Computed values

Task: estimate the r2SCAN result for an O atom (of a hydroxyl; neighbours Ga at 1.89 Å (which has 5 O), Ga at 2.05 Å (5 O); H at 1.001 Å; 1.0 Å from the defect) at interstitial H (charge +1; as a hydroxyl; nearest metals Ga at 2.4 Å, Ga at 2.4 Å, Zn at 2.6 Å, Zn at 2.7 Å and In at 2.8 Å) in amorphous mixed oxide of indium, gallium and zinc in the atomic proportions 1:2:1 (remark: such values missed their lab check; a learned potential made the glass).
Answer: ¹⁷O quadrupole coupling C_Q (eQV_zz/h) 4.95 MHz and asymmetry parameter η of the electric field gradient tensor 0.77

Q: What does LAK on r2SCAN geometries give for an O atom (bonded to 2 In and 1 Ga; 3.67 Å from the defect) at an O vacancy (charge +2; the missing O was bonded to 4 In; nearest metals In at 2.2 Å, In at 2.3 Å, In at 2.3 Å, In at 2.5 Å and In at 3.6 Å) in amorphous indium-gallium oxide (2:1 In:Ga) (remark: such values missed their lab check; a learned potential made the glass)?
A: The ¹⁷O quadrupole coupling C_Q (eQV_zz/h) is 3.36 MHz.

Task: estimate the r2SCAN result for an O atom (bonded to 2 In and 1 Ga at 1.83 to 2.15 Å) in amorphous mixed oxide of indium, gallium and zinc in the atomic proportions 1:4:1 (defect-free, quenched sample 8) (remark: such values missed their lab check; a learned potential made the glass).
Answer: ¹⁷O quadrupole coupling C_Q (eQV_zz/h) 4.84 MHz and asymmetry parameter η of the electric field gradient tensor 0.54

Task: estimate the HSE06 on r2SCAN geometries result for an O atom (bonded to 2 Ga and 1 Zn; 3.36 Å from the defect) at an O vacancy holding one H (charge -1; as H on metal; the missing O was bonded to 3 Ga; nearest metals Ga at 1.6 Å, Ga at 2.1 Å, Ga at 2.2 Å, Zn at 3.2 Å and Ga at 3.6 Å) in amorphous Ga-Zn oxide (Ga:Zn = 5:1) (remark: such values missed their lab check; a learned potential made the glass; metals trap two of the electrons; the sign means little, as η is near 1).
Answer: ¹⁷O quadrupole coupling C_Q (eQV_zz/h) 5.15 MHz

Task: estimate the HSE06 on r2SCAN geometries result for an O atom (bonded to 2 In and 1 Ga at 1.83 to 2.25 Å) in amorphous mixed oxide of indium, gallium and zinc in the atomic proportions 3:1:1 (defect-free, quenched sample 5) (remark: such values missed their lab check; a learned potential made the glass).
Answer: ¹⁷O quadrupole coupling C_Q (eQV_zz/h) -5.62 MHz

Q: What does HSE06 on r2SCAN geometries give for an O atom (bonded to 1 In, 1 Ga and 1 Zn; 2.66 Å from the defect) at an O vacancy with one H 6.0 Å away (charge -1; as H on metal; the missing O was bonded to 1 In and 2 Ga; the metals nearest to the vacant site are In at 2.0 Å, Zn at 2.3 Å, Ga at 2.5 Å, Ga at 3.0 Å and In at 3.1 Å) in amorphous mixed oxide of indium, gallium and zinc in the atomic proportions 2:3:1 (remark: such values missed their lab check; a learned potential made the glass; it may ionize in a larger cell; metals trap two of the electrons, and in HSE06 such forms are almost never as stable as charge +1)?
A: The ¹⁷O quadrupole coupling C_Q (eQV_zz/h) is 4.64 MHz.

Task: estimate the HSE06 on r2SCAN geometries result for an O atom (bonded to 4 In at 2.05 to 2.47 Å) (the lower in coupling of 2 such) in amorphous indium-zinc oxide (5:1 In:Zn) (defect-free, quenched sample 7) (remark: such values missed their lab check; a learned potential made the glass).
Answer: ¹⁷O quadrupole coupling C_Q (eQV_zz/h) -3.51 MHz

Task: estimate the r2SCAN result for an O atom (bonded to 1 In and 4 Zn; 3.10 Å from the defect) at interstitial H (charge +1; as a hydroxyl; nearest metals Zn at 2.4 Å, Zn at 2.4 Å, Zn at 2.5 Å, In at 2.8 Å and Ga at 2.8 Å) in amorphous mixed oxide of indium, gallium and zinc in the atomic proportions 1:3:6 (remark: such values missed their lab check; a learned potential made the glass; includes a lasting rearrangement of the glass).
Answer: ¹⁷O quadrupole coupling C_Q (eQV_zz/h) 1.53 MHz and asymmetry parameter η of the electric field gradient tensor 0.29

Task: estimate the HSE06 on r2SCAN geometries result for an O atom (bonded to 2 In and 2 Ga; 3.22 Å from the defect) at interstitial H (charge -1; as a hydroxyl; nearest metals Ga at 2.4 Å, In at 2.7 Å, In at 2.8 Å, Ga at 3.0 Å and Ga at 3.1 Å) in amorphous indium-gallium oxide (1:1 In:Ga) (remark: such values missed their lab check; a learned potential made the glass; it may ionize in a larger cell; metals trap two of the electrons, and in HSE06 such forms are almost never as stable as charge +1).
Answer: ¹⁷O quadrupole coupling C_Q (eQV_zz/h) 2.56 MHz

Task: estimate the HSE06 on r2SCAN geometries result for an O atom (bonded to 2 Ga and 1 Zn at 1.84 to 2.00 Å) in amorphous gallium-zinc oxide (2:1 Ga:Zn) (defect-free, quenched sample 6) (remark: such values missed their lab check; a learned potential made the glass).
Answer: ¹⁷O quadrupole coupling C_Q (eQV_zz/h) 5.16 MHz

Q: What does LAK on r2SCAN geometries give for an O atom (neighbours Ga at 1.85 Å (which has 3 O), Ga at 1.90 Å (4 O), Ga at 1.90 Å (4 O); 1.91 Å from the defect) at an O vacancy holding one H (charge +1; as H on metal; the missing O was bonded to 3 Ga; nearest metals Ga at 1.8 Å, Ga at 1.9 Å, Ga at 2.5 Å, Zn at 3.4 Å and Zn at 3.6 Å) in amorphous gallium-zinc oxide (1:2 Ga:Zn) (remark: such values missed their lab check; a learned potential made the glass; includes a lasting rearrangement of the glass)?
A: The ¹⁷O quadrupole coupling C_Q (eQV_zz/h) is 5.20 MHz and the asymmetry parameter η of the electric field gradient tensor is 0.38.

Task: estimate the HSE06 on r2SCAN geometries result for an O atom (bonded to 1 In and 4 Zn at 2.04 to 2.21 Å) in amorphous indium-zinc oxide (1:1 In:Zn) (defect-free, quenched sample 5) (remark: such values missed their lab check; a learned potential made the glass).
Answer: ¹⁷O quadrupole coupling C_Q (eQV_zz/h) 1.39 MHz

Q: What does r2SCAN give for an O atom (bonded to 3 In at 2.08 to 2.15 Å) in amorphous indium-gallium oxide (1:2 In:Ga) (defect-free, quenched sample 3) (remark: such values missed their lab check; a learned potential made the glass)?
A: The ¹⁷O quadrupole coupling C_Q (eQV_zz/h) is 5.01 MHz and the asymmetry parameter η of the electric field gradient tensor is 0.28.

Q: What does r2SCAN give for an O atom (bonded to 2 In and 1 Zn at 1.97 to 2.09 Å) in amorphous mixed oxide of indium, gallium and zinc in the atomic proportions 2:1:2 (defect-free, quenched sample 6) (remark: such values missed their lab check; a learned potential made the glass)?
A: The ¹⁷O quadrupole coupling C_Q (eQV_zz/h) is 4.30 MHz and the asymmetry parameter η of the electric field gradient tensor is 0.71.

Q: What does r2SCAN give for an O atom (neighbours In at 2.16 Å (which has 5 O), In at 2.19 Å (5 O), In at 2.24 Å (5 O); 2.52 Å from the defect) at an O vacancy with one H 3.3 Å away (charge -1; as H on metal; the missing O was bonded to 3 In; the metals nearest to the vacant site are In at 1.4 Å, In at 1.9 Å, In at 2.3 Å, In at 3.1 Å and In at 3.8 Å) in amorphous In$_2$O$_3$ (remark: such values missed their lab check; a learned potential made the glass; metals trap two of the electrons, and in HSE06 such forms are almost never as stable as charge +1)?
A: The ¹⁷O quadrupole coupling C_Q (eQV_zz/h) is 4.33 MHz and the asymmetry parameter η of the electric field gradient tensor is 0.60.

Task: estimate the r2SCAN result for an O atom (bonded to 3 In and 1 Zn; 3.38 Å from the defect) at an O vacancy with one H 2.6 Å away (charge -1; as H on metal; the missing O was bonded to 2 In and 2 Zn; the metals nearest to the vacant site are In at 1.6 Å, In at 1.9 Å, Zn at 2.6 Å, Zn at 2.7 Å and Zn at 2.9 Å) in amorphous mixed oxide of indium, gallium and zinc in the atomic proportions 5:1:6 (remark: such values missed their lab check; a learned potential made the glass; it may ionize in a larger cell; metals trap two of the electrons, and in HSE06 such forms are almost never as stable as charge +1).
Answer: ¹⁷O quadrupole coupling C_Q (eQV_zz/h) -1.88 MHz and asymmetry parameter η of the electric field gradient tensor 0.88